First-principles data

## O interstitial near the SiO2–Si(111) interface, amorphous SiO2 layer, 5.6 Å away from interface 2, bonded to 2 silicon atom(s) when the charge is 0 and 2 when it is -2
HSE06 hybrid DFT results
remark: one site in one model; a metastable level; the defect moves or rebonds away from this site; this method missed its lab check
transition level above valence band of Si (0/-1): 0.28 eV
transition level below conduction band of Si (0/-1): 0.85 eV
transition level above valence band of amorphous SiO2 (0/-1): 3.83 eV
transition level below conduction band of amorphous SiO2 (0/-1): 3.64 eV

## interstitial Si near the interface of HfO2/SiO2 on Si(001), 2.6 Å into the amorphous SiO2 from interface 1, the upper (001) face of Si against SiO2, bonded to 2 O at charge +2, bonded to 1 O + 2 Si at charge -2
HISS results
remark: one site in one model; one charge is only metastable; its depth differs with its charge; the same calculation in HSE06 missed its lab check
transition level above valence band of Si (+2/+1): -0.61 eV

## complex of hydrogen with silicon-site titanium close to where Si4O5N2 meets (001)-oriented Si, 3.1 Å from interface 1 on the Si side
HSE06 hybrid DFT results
remark: one site in one model; the passivant doesn't stay bonded at the defect; includes a wider rearrangement of the stack; not checked against measurements
transition level above valence band of Si (+1/0): 0.14 eV

## an N vacancy with added Cl near the interface of Si3N4 on Si(001), 0.1 Å into the Si from interface 1
TASK results
remark: one site in one model; one charge is only metastable; includes a wider rearrangement of the stack; the same calculation in HSE06 missed its lab check
transition level above valence band of Si (-1/-2): 1.39 eV